Calculated properties

the reaction of Zn(C2H5)2 with SiH4 to form Zn(C2H5)(SiH3) and C2H6 in the gas phase was studied in PBE0-D3(BJ)//ωB97X-D3(BJ) (remark: not checked against measurements), where its enthalpy of the singlet transition state relative to the separated reactants at 298 K equals 145.6 kJ/mol.
Within PBE0-D3(BJ), the gas-phase reaction Si(OEt)4 + NH3 → Si(NH2)(OEt)3 + EtOH (remark: not checked against measurements; the barrier from the reactants' complex may be much higher) is found to have an apparent enthalpy barrier of the single step at 298 K, relative to infinitely separated reactants of 107.8 kJ/mol and a ΔS^‡ of the elementary step at 298 K and 1 bar, vs. separated reactants of -160 J/(mol K).